According to PBEsol, the band of the skeletal bend at CH bonded to two C and Ru (mixed with the antisymmetric Ru-C stretch of CH bonded to two C and Ru; one mode per cell) at the reacting site after the step O-H* + Ru(EtCp)(dmpd) → O-Ru(EtCp)* + Hdmpd (dmpd = 2,4-dimethylpentadienyl) on hydroxylated monoclinic HfO2(-111), with 2.3 terminal OH and 2.3 bridging OH per nm² (1.3 nm² cell) (remark: such values missed their lab check in r2SCAN+rVV10; the product may have lower forms) has a wave number (harmonic) of 571 cm-1. At the rev-vdW-DF2 level, the band of the O-H stretch of OH bonded to Hf (one mode per cell) at the reacting site after the step O-H* + O-Hf(OH)3* → (O)2Hf(OH)2* + H2O (earlier: HfCl4 binds at O-H and loses Cl as HCl, then H2O replaces the grafted group's Cl with OH, releasing HCl (three times)) on hydroxylated α-Al$_2$O$_3$(0001) slab bearing 15.3 bridging OH per square nanometer of surface (A$_{cell}$ = 1.4 nm²) (remark: such values missed their lab check in r2SCAN+rVV10; the product may have lower forms) shows a wave number (harmonic) of 3732 cm-1. At the rev-vdW-DF2 level, the band of the Si-O stretch of OH bonded to Si (mixed with the bend of OH bonded to Si; motion of the slab's own bonds; the highest in wavenumber of 3 such; one mode per cell) at the reacting site after the step O-HfBr3* + H → O-HfBr2* + HBr (earlier: HfBr4 binds at O-H and loses Br as HBr) on hydroxylated α-cristobalite SiO$_2$(101) (single silanols, 4.9 OH/nm²) (A$_{cell}$ = 1.6 nm²) (remark: such values missed their lab check in r2SCAN+rVV10; the product may have lower forms) shows a wave number (harmonic) of 948 cm-1. At the HSE06 at r²SCAN's lattice level, Mg on Zr's site next to Si on Zr's site in monoclinic ZrO2 (space group P21/c) (charge -2, C1 symmetry, local vibrational mode: the highest of 3) (remark: its lab check passed, but had no case like this; the structure may be metastable in r2SCAN) shows a wave number within the harmonic approximation of 929 cm-1.